Computed values

AM05 run on B19 TiAu(100), 18.4 Å thick film (remark: doubtful: it includes the strain energy of another functional's geometry) finished: specific surface energy = 1.94 J/m^2
r2SCAN+D3(BJ) run on FrNa2AsS4 in I-42m, (100) surface, 7.2 Å film finished: specific surface energy = 0.34 J/m^2
optB88-vdW run on Ti2WAl in P4/mmm, (110) surface, 11.4 Å film (remark: doubtful: it includes the strain energy of another functional's geometry) finished: specific surface energy = 2.32 J/m^2
r2SCAN run on intermetallic YTi2Rh2(100) in I4/mmm, 6.3 Å thick film finished: specific surface energy = 1.78 J/m^2
rev-vdW-DF2 run on Hf2GaN in P63/mmc, (10-10) surface, 8.3 Å film (remark: doubtful: it includes the strain energy of another functional's geometry) finished: specific surface energy = 2.55 J/m^2
PBEsol run on KBiO2 in C2/c, (100) surface, 15.9 Å film finished: specific surface energy = 0.47 J/m^2
r2SCAN run on Li5NBr2(010) in Immm, 9.0 Å thick film (remark: doubtful: it includes the strain energy of another functional's geometry) finished: specific surface energy = 0.43 J/m^2
r2SCAN+rVV10 run on intermetallic FeCoPtNi(100) in I-4m2, 3.7 Å thick film (remark: doubtful: it includes the strain energy of another functional's geometry) finished: specific surface energy = 2.66 J/m^2
PBEsol run on intermetallic Ta2Al(101) in I4/mcm, 17.8 Å thick film finished: specific surface energy = 2.57 J/m^2
r2SCAN+rVV10 run on bismuth gallium oxide (BiGaO3) in P2_1/c, (001) surface plane, 15.1 Å thick film finished: specific surface energy = 0.65 J/m^2
PBEsol run on intermetallic LaY4Ag(101) in P4/mmm, 10.4 Å thick film finished: specific surface energy = 1.13 J/m^2
LDA run on intermetallic NiZnAl4(110) in I4_1/amd, 10.2 Å thick film (remark: doubtful: it includes the strain energy of another functional's geometry) finished: specific surface energy = 1.52 J/m^2
AM05 run on intermetallic FeRh5Ga4(110) in P4/mmm, 8.4 Å thick film (remark: doubtful: it includes the strain energy of another functional's geometry) finished: specific surface energy = 1.73 J/m^2
r2SCAN run on titanium cobalt phosphide (TiCo2P2) in P-3m1, (11-20) surface plane, 5.4 Å thick film finished: specific surface energy = 2.07 J/m^2
PBEsol run on SrMg3SnN4 in Cm, (010) surface, 6.9 Å film finished: specific surface energy = 1.49 J/m^2
r2SCAN run on Sn2Ge3Se4Te(010) in Cm, 4.1 Å thick film finished: specific surface energy = 0.19 J/m^2
MS-B86bl run on Mo2CSi(11-20) in P-6m2, 4.4 Å thick film (remark: doubtful: it includes the strain energy of another functional's geometry) finished: specific surface energy = 2.52 J/m^2
r2SCAN+D3(BJ) run on Cs2MoOCl5(100) in I4mm, 10.7 Å thick film (remark: doubtful: it includes the strain energy of another functional's geometry) finished: specific surface energy = 0.17 J/m^2
PBEsol run on BaGaGeH in P3m1, (11-20) surface, 6.5 Å film finished: specific surface energy = 0.80 J/m^2
PBEsol run on cerium chromium sulfide (CeCrS3) in Pnma, (010) surface plane, 3.7 Å thick film finished: specific surface energy = 0.55 J/m^2
AM05 run on hafnium niobium antimonide (HfNb2Sb) in Cmcm, (001) surface plane, 5.3 Å thick film (remark: doubtful: it includes the strain energy of another functional's geometry) finished: specific surface energy = 2.05 J/m^2
SevenNet-0 (machine-learned potential) run on Ba2GaSnAs in P21/m, (100) surface, 22.6 Å film finished: specific surface energy = 0.22 J/m^2
optPBE-vdW run on intermetallic Pd2Cu3Ga8(010) in Cmmm, 18.4 Å thick film (remark: doubtful: it includes the strain energy of another functional's geometry) finished: specific surface energy = 1.04 J/m^2
r2SCAN+D3(BJ) run on V8W in I4/mmm, (101) surface, 8.5 Å film finished: specific surface energy = 3.44 J/m^2